Computed values

Formula & Symmetry & Theory & Magnetic moment [μB/atom] \\
\hline
cubic intermetallic ScCo₂ & No. 227 & DFT (PBE) & 0.59 \\